Within PBEsol, tetragonal CaIr2In2 (#139) (+3% uniaxial strain along [001]) is found to have a D(E) averaged from about 0.2 eV below to about 0.2 eV above EF of 0.465 states/eV per atom, an energy difference ΔE with respect to the unstrained lattice of 4.790 meV per atom and a tension-positive uniaxial stress of 2.466 GPa.

orthorhombic Li4FeN2 (#71) was studied in r2SCAN, where its D(E) averaged from about 0.2 eV below to about 0.2 eV above EF equals 0.351 states/eV per atom, its spin polarisation in the vicinity of the Fermi level equals 61.92 %, its maximum atom-resolved spin moment equals 2.289 μB, its VRH Poisson's ratio equals 0.261, its polycrystalline longitudinal elastic wave velocity vl equals 6.464 km s⁻¹ and its transverse wave speed cT in a polycrystalline solid equals 3.675 km s⁻¹.